* unsupported (101) nanosheet comprising 8 cationic layers of orthorhombic Pca21-ZrO₂, 1×2 slab, polar c axis, OH⁻ and H⁺ adsorbed on the positive and negative faces respectively, 3 of each per 74 Å² cell: r2SCAN+rVV10 (remark: not checked against measurements) expansion (+) or contraction (−) of the 7–8 cation layer spacing relative to bulk (numbering starts at the face the polarization points toward) -7.7 %
* perovskite BaTiO3, (001) film at +2% biaxial strain, space group Amm2: GGA-PBEsol (remark: not checked against measurements) energy cost of straining the stress-free cell 17.3 meV per formula unit, average in-plane normal stress (positive in tension) 2.4 GPa
* neutral Ta atom interacting with a second neutral Ta atom in vacuum, lowest-energy state found, classical scattering from the repulsive branch, as a function of c.m. collision energy: scalar-relativistic LDA (remark: not checked against measurements) MTCS at 100 eV 4.85 Å², MTCS at 300 eV 3.36 Å², MTCS at 1000 eV 2.08 Å², MTCS at 3000 eV 1.24 Å²
* gas-phase reaction [GeF2]2 → 2 GeF2: a collision-limit estimate on PBE0-D3(BJ) (remark: not checked against measurements) log10 of the upper limit to the high-pressure-limit rate constant (s⁻¹) at 200 °C 8.4, log10 of the upper limit to the high-pressure-limit rate constant (s⁻¹) at 300 °C 10.0, log10 of the upper limit to the high-pressure-limit rate constant (s⁻¹) at 400 °C 11.2
* outward S diffusion at Al-terminated θ-CuAl₂(001), 1.4 S atoms/nm², from its most stable site 2.15 to 5 Å deep to that on the surface: RPBE + harmonic transition-state theory on rescaled rev-vdW-DF2 geometries and vibrations (remark: not checked against measurements; rough, as the saddle is mainly a motion of other atoms) base-10 logarithm of the rate constant in s⁻¹ at 200 °C 7.4, base-10 logarithm of the rate constant in s⁻¹ at 300 °C 8.4, base-10 logarithm of the rate constant in s⁻¹ at 400 °C 9.1
* rearranged form of bare β-Ga2O3(010), after replacing 7.3 O per nm² by S, simulation cell with a 1.37 nm² cross-section parallel to the surface: rev-vdW-DF2//r2SCAN+rVV10 (remark: a rebuilt layer, which a real surface needn't reach) change in the vacuum level from the unmodified surface, with potentials aligned deep in the slab -0.70 eV
* isolated Fe⁰–Pt⁰ atom pair, head-on impact, CM-frame energies, lowest electronic state obtained: scalar-relativistic CCSD(T) (remark: not checked against measurements; lacks spin-orbit coupling, which matters here; less sure, as one determinant describes the pair poorly) distance of closest approach at 1 eV 1.748 Å, distance of closest approach at 3 eV 1.677 Å, distance of closest approach at 10 eV 1.526 Å
* surface reaction AlH₃(N(CH₃)₃)(ads) → AlH₃(ads) + N(CH₃)₃(ads) on Al₃Ta(110) with Al termination: r2SCAN+rVV10//rev-vdW-DF2 (remark: the same calculation in rev-vdW-DF2 missed its lab check) forward barrier E_a,fwd, referenced to the adsorbed reactant 0.70 eV, transition-state level on the energy profile, with the gas-phase reactant as zero -1.13 eV
* amorphous In-Ga-Zn-O (In:Ga:Zn = 5:1:3), O atom (bonded to 4 In; 2.70 Å from the defect) at interstitial H (charge +1; as a hydroxyl; nearest metals Zn at 2.2 Å, Ga at 2.4 Å, In at 2.5 Å, In at 2.8 Å and In at 2.9 Å): HSE06 on r2SCAN geometries (remark: such values missed their lab check; a learned potential made the glass) ¹⁷O quadrupolar coupling constant C_Q -1.43 MHz
* bare, unpassivated (-111) surface of the monoclinic polymorph of HfO₂, C atom (in C5H7O2; bonded to H and 2 C) of reacted acetylacetone (enol) (split into C5H7O2 (on Hf) and H (on O)), adsorbate coverage of 0.76 per nm²: r2SCAN on r2SCAN+rVV10 geometries (remark: other products may be lower) Bader atomic charge q(C) in the electronic ground state 0.11 e, final-state Bader charge of C, including the core-hole charge -1.25 e, adsorbate Bader electron gain in the core-hole state (overstates charge transfer) 0.16
* gas-phase reaction ZnEt2 + H2O → ZnEt(OH) + C2H6: ωB97M-V//PBE0-D3(BJ) (remark: not checked against measurements; the barrier from the reactants' complex may be much higher) one-step enthalpic barrier at 298 K, measured from the isolated reactants 74.2 kJ/mol, one-step Gibbs free energy barrier at 298 K and 1 bar relative to the separated reactants 117 kJ/mol, one-step Gibbs free energy barrier at 500 K and 1 bar relative to the separated reactants 147 kJ/mol, one-step Gibbs free energy barrier at 700 K and 1 bar relative to the separated reactants 177 kJ/mol
* isolated Kr⁰–Os⁰ atom pair, head-on impact, CM-frame energies, lowest electronic state obtained: scalar-relativistic LDA (remark: not checked against measurements; lacks spin-orbit coupling, which matters here) distance of closest approach at 1 eV 2.108 Å, distance of closest approach at 3 eV 1.919 Å, distance of closest approach at 10 eV 1.685 Å, distance of closest approach at 30 eV 1.443 Å, distance of closest approach at 100 eV 1.173 Å
* Ir_Ti substitutional defect in amorphous TiSi, mean value over the sites sampled: RPBE on r2SCAN geometries (remark: not checked against measurements; a learned potential made the glass; some hops differ from the host atom's; sites were chosen for an easy hop of the host's atom) vacancy binding energy, E_b, with a neighbouring Ti vacancy (positive if attractive) -0.15 eV, activation energy of the vacancy hop relative to that of Ti itself (difference in barriers minus vacancy binding) 0.04 eV
* amorphous In-Ga-Zn-O (In:Ga:Zn = 1:3:2), Zn atom (neighbours O at 1.90, 2.01, 2.08 and 2.20 Å; nearest metal Zn at 3.04 Å; 3.81 Å from the defect) at an O vacancy (charge +2; the missing O was bonded to 3 Ga; nearest metals Ga at 1.7 Å, Ga at 1.9 Å, Zn at 3.1 Å, Zn at 3.3 Å and Ga at 3.4 Å): LAK ΔSCF on r2SCAN geometries (remark: not checked against measurements; a learned potential made the glass; includes a lasting rearrangement of the glass; without the cell's charged background, about 0.2 eV higher per unit of positive charge) Zn 2p core-level binding energy shift relative to the Zn average in the defect-free film 0.60 eV
* AbA BcB-stacked WS₂ bilayer at 0° twist, biaxially strained by -1%, stacking written from the bottom layer up, anion sites capitalized: r2SCAN+rVV10 (remark: not checked against measurements) interlayer spacing d (between the facing atomic planes) 3.150 Å, electrostatic potential of the top vacuum region relative to the bottom one -50.0 mV, rigid-layer shear mode frequency 16.3 cm-1, ω_LBM (rigid layers) 28.7 cm-1, valence-band splitting Δ_v(K) between the two highest bands 56 meV, site-averaged interlayer electrostatic potential difference φ_upper − φ_lower -49.1 mV
* second transition state in the aqueous cleavage of the B-O bond of BF2-OSi(OH)3 (a cluster model of borosilicate glass) by acid hydrolysis with H3O⁺, 3 further explicit waters, etchant at 1 mol/L, associative path; at this point: H transfer: ωB97M-V/SMD//B3LYP-D4 bond order (Wiberg) of the B–O linkage to the departing fragment 0.68, charge of the central B in Knizia's intrinsic atomic orbital scheme 1.05 e, partial charge on the leaving oxygen from intrinsic atomic orbital analysis -0.83 e
* gallium nitride (GaN), (Fe_{Ga} + V_{N}) complex, charge +3, spin 5/2, about C3v symmetry, nucleus: N with 1 Fe at 1.90 Å and 3 Ga at 1.94 to 2.00 Å, 1.9 Å from the atom with the most spin, mean of 3 alike: HSE isotropic ¹⁴N hfcc 3.73 MHz, dipolar hyperfine coupling T of ¹⁴N (A∥ = A_iso + 2T) 0.71 MHz, ¹⁴N NQCC -0.81 MHz, asymmetry of the EFG tensor 0.74, spin density integrated over the atom's Voronoi cell 0.194 electrons, s contribution to the site's PAW-sphere spin magnetisation 0.008 electrons
* CCCC* → CCC* + C* on Si-terminated CoSi₂(111): rev-vdW-DF2 (remark: this method missed its lab check; the surface itself rearranges; the saddle has no imaginary mode on a rigid slab) forward barrier E_a,fwd, referenced to the adsorbed reactant 1.79 eV
* MoCl₅ on bare C-type (bixbyite) Y₂O₃(111), molecularly adsorbed at 0.52 per nm²: rev-vdW-DF2//r2SCAN+rVV10 (remark: not checked against measurements; at best metastable, as a reacted form is lower in r2SCAN+rVV10) E_slab+ads − E_slab − E_ads,free -3.80 eV
* In,Nb-codoped polar orthorhombic ZrO₂ (Pca2₁) with 12.5% In and 12.5% Nb on the cation sites, stress-free, Zr₂₄In₄Nb₄O₆₄ SQS supercell, one configuration: r2SCAN+rVV10 ⟨ε^S⟩, static relative permittivity 26.4, clamped static relative permittivity along a (long axis) 22.3, ε_22(0), electronic plus ionic, at fixed strain 28.3, static dielectric constant parallel to the polarization axis c at constant strain 28.6
* oxygen vacancy in amorphous In–Ga–Zn–O (In:Ga:Zn = 1:4:1), simulation cell of 174 atoms, sample ID 4: DD-PBE0 + transition-state theory with r2SCAN prefactors (remark: a learned potential made the glass; not checked against measurements) log10 D (cm²/s) at 100 °C, E_F at the CBM, with trapping in charge state 0 -35.3, log10 D (cm²/s) at 200 °C, E_F at the CBM, with trapping in charge state 0 -27.9, log10 D (cm²/s) at 300 °C, E_F at the CBM, with trapping in charge state 0 -23.0, log10 D (cm²/s) at 400 °C, E_F at the CBM, with trapping in charge state 0 -19.6
* ionizing electron–Hf(SiCl₃)Cl₃ collision in the gas phase that yields the HfCl₃ cation, a neutral SiCl₃ fragment and 2 free electrons: PBE0-D3(BJ)//ωB97X-D3(BJ) (remark: not checked against measurements) thermodynamic energy threshold E_thr at 0 K 10.47 eV
* orthorhombic antipolar Hf₀.₅Zr₀.₅O₂ (space group No. 61, Pbca) containing yttrium on 6.25% of its cation sites and charge-balancing oxygen vacancies on 1.56% of its O sites, +1% biaxial strain relative to the polar phase's (111) plane, lowest-energy orientation for this phase, one Hf₁₅Zr₁₅Y₂O₆₃ SQS cell: r2SCAN+rVV10 (remark: not checked against measurements) calculated band gap E_g (counting any defect levels) 3.99 eV
* amorphous SiO₂ (4.1 OH/nm²), etch step (*O)SiF3 + HCl(g) → *OH + SiClF3(g) (HCl breaking the last Si-O back bond; once the site has reacted with 2 HF), reactant-state bonds at one Si centre: r(Si–F) = 1.56/1.57/1.57 Å, r(Si–O) = 1.60 Å, cell area = 1.45 nm²: transition-state theory on ωB97M-V//r2SCAN+rVV10 with a CCSD(T) cluster correction (remark: r2SCAN+rVV10 missed its lab check on barriers; one patch of a glass that a learned potential made; one site of one small amorphous model; the surface is metastable, as it has a lower form) log10 of the pseudo-first-order rate constant in s⁻¹ per free site, from the gas at 1 Torr and 25 °C -18.8, log10 of the pseudo-first-order rate constant in s⁻¹ per free site, from the gas at 1 Torr and 250 °C -9.9, log10 of the pseudo-first-order rate constant in s⁻¹ per free site, from the gas at 1 Torr and 600 °C -5.0, lg(k/s⁻¹) at 25 °C, reactant already adsorbed -14.4, lg(k/s⁻¹) at 250 °C, reactant already adsorbed -3.2, lg(k/s⁻¹) at 600 °C, reactant already adsorbed 2.6